1. Nb3Te (Pm-3n): LDA (VWN) DOS within ~0.4 eV of EF 0.540 states/eV per atom
2. CeAuGe (P6₃mc): TM (remark: doubtful: it includes the strain energy of another functional's geometry) formation enthalpy -0.76 eV per atom
3. YGe₂ (P6/mmm): RPA@r2SCAN formation enthalpy -0.48 eV per atom
4. Zr₈FeNiCo₂ (P42₁2), superlattice period 2 + 2: DFT-PBEsol DOS within ~0.4 eV of EF 1.196 states/eV per atom
5. Hf₃Zr₃PtPd (R3̄), superlattice period 2 + 2: r2SCAN-L DOS within ~0.4 eV of EF 1.046 states/eV per atom
6. PdPt2NiSiGe (P3m1), 1 + 1 superlattice: DFT (r2SCAN) formation enthalpy -0.48 eV per atom
7. SnGeS₂ (Pmc2₁), superlattice period 1 + 1: WC calculated E_gap 0.78 eV
8. Hf₄AgHgN₂ (P6̄m2), superlattice period 1 + 1: DFT (LDA) formation enthalpy -1.41 eV per atom
9. CsKRbAu₃As₂ (R3m), superlattice period 1 + 1: OFR2 (remark: doubtful: it includes the strain energy of another functional's geometry) formation enthalpy -0.52 eV per atom
10. NiSnN₂ (I4̄2d): vdW-DF2 (remark: doubtful: it includes the strain energy of another functional's geometry) formation enthalpy 0.39 eV per atom
11. Ti4CrMoCo2 (P4/mmm), 1 + 1 superlattice: PBEsol+DMFT largest paramagnetic-state d-shell local moment at long times 0.922 μB, maximum instantaneous local moment of a d shell 2.213 μB, quasiparticle mass renormalisation 1.468
12. Zr₃GaN (Cmcm): DFT (LDA) DOS within ~0.4 eV of EF 0.624 states/eV per atom
13. Hf6MnInBi (P-6): MACE-MPA-0 (machine-learned potential) formation enthalpy -0.18 eV per atom
14. Hf₂HgN (P6₃/mmc): hybrid DFT (HSE06) average volume per atom 16.6 Å³ per atom
15. SiGeS4 (I-4), 1 + 1 superlattice: rSCAN average volume per atom 23.1 Å³ per atom
16. Zr₂MoWSe₈ (Pm), superlattice period 1 + 1: HSE06+D3(BJ) DOS within ~0.4 eV of EF 0.341 states/eV per atom